First-principles data

At the PBEsol level, Ti3AlGa (Cm) shows a density of states within about 0.4 eV of the Fermi level of 0.919 states/eV per atom, a spin polarisation near the Fermi level of -1.26 %, a largest spin moment on one atom of 0.345 μB and an energy of mixing from Ti3Al2 and Ti3Ga2 in the R-3m structure of 1.355 meV/atom. At the PBEsol level, TiRu3Al2 (P4/mmm) shows a bulk modulus of 224 GPa. At the r²SCAN level, substitutional Ni on the Rh site in Ca2Rh3P (R-3m) (1 in 12) shows a density of states within about 0.4 eV of the Fermi level of 0.454 states/eV per atom. At the v2-sregTM level, the ordered In0.6Ga0.4P (100) surface (I-4m2) (6.0 Å film) shows a calculated band gap of 0.51 eV. According to optB88-vdW, neutral antisite Nb on the Ta sublattice in TaNb2Mo3 (Pmma) (24-atom cell) has a density of states within about 0.4 eV of the Fermi level of 0.727 states/eV per atom. According to revTPSS, RuPd3SiGe3 (Pm) (remark: doubtful: it includes the strain energy of another functional's geometry) has a formation energy of -0.51 eV/atom. According to rMS-RPBEl, ZnSnSb2 (I-42d) (remark: doubtful: it includes the strain energy of another functional's geometry) has a formation energy of -0.04 eV/atom. At the r²SCAN level, the ordered Sr0.5Ca0.5Ag (110) surface (P4/mmm) (10.6 Å film) shows a mean distance to the nearest neighbour of 3.076 Å, a distance between the film's outermost nuclei of 8.414 Å and a shortest distance between two atoms of 2.999 Å. At the r²SCAN level, SnSeTe (Pnma) shows a density of states within about 0.4 eV of the Fermi level of 0.188 states/eV per atom. At the HSE06 level, the Y7Pd2S2 (010) surface (Imm2) (22.3 Å film) (remark: doubtful: it includes the strain energy of another functional's geometry) shows a surface energy of 1.41 J/m2. At the PBEsol level, the (10-10) surface plane of Cs3AuO (cesium auride oxide) (P6_3/mmc) (6.7 Å film) shows a calculated smallest direct gap of 1.581 eV. At the PET-OMAD-S (machine-learned potential) level, neutral antisite W on the Mo sublattice (site 1 of 3) in NbWMo6 (P4/mmm) (32-atom cell, from the pure elements) shows a formation energy of -0.02 eV. According to rMS-RPBEl, the Sn2SbSe4 (100) surface (Fdd2) (10.4 Å film) has a density of states within about 0.2 eV of the Fermi level of 0.249 states/eV per atom. According to HSE06, the BaGaAl (11-20) surface (P-6m2) (4.4 Å film) (remark: doubtful: it includes the strain energy of another functional's geometry) has a surface energy of 0.73 J/m2. According to PBEsol, the neutral Sc vacancy (site 4 of 5) in ordered Sc3Ga0.25Al0.75 (P4/mmm) (32-atom cell, from the pure elements) has a formation energy of 1.55 eV. According to LDA, the CaMg2Cu4 (100) surface (I4/mmm) (9.9 Å film) (remark: doubtful) has a density of states within about 0.2 eV of the Fermi level of 0.430 states/eV per atom. According to MS-PBEl, a film with its surfaces parallel to the (100) planes of MgBiS2Br (about 13 Å thick (on the ordered crystal's own axes)) has an ionization potential of 5.24 eV. According to HSE06, SrBF5 (Amm2) has a volume of 12.7 Å³/atom. According to LDA, Mn5Fe2Ni3 (P4/mmm) has a density of states within about 0.2 eV of the Fermi level of 1.109 states/eV per atom, a spin polarisation near the Fermi level of 15.79 % and a largest spin moment on one atom of 3.262 μB. According to HSE06, ordered Mg0.5Cd0.5S0.5Se0.5 (Pm) has a calculated smallest direct gap of 2.523 eV. At the r²SCAN level, the TiV6Mo5 (010) surface (Cmmm) (6.5 Å film) shows a density of states within about 0.2 eV of the Fermi level of 1.241 states/eV per atom. According to r²SCAN, substitutional P on the N site in Ba8AuN2 (P-1) (1 in 6) has a density of states within about 0.4 eV of the Fermi level of 0.886 states/eV per atom. According to PBEsol, Pd7SnGe2 (I4/mmm) has a density of states within about 0.2 eV of the Fermi level of 0.359 states/eV per atom, a shear modulus (Hill average) of 55.48 GPa, a Young's modulus (Hill average) of 150.2 GPa, an elastic constant C11 of 227.4 GPa, an elastic constant C12 of 155.7 GPa and an elastic constant C13 of 133.2 GPa. At the LDA level, a neutral Si-on-Ti antisite (site 2 of 4) in Ti4RuNi3Si4 (Pm) (24-atom cell) shows a density of states within about 0.4 eV of the Fermi level of 0.646 states/eV per atom.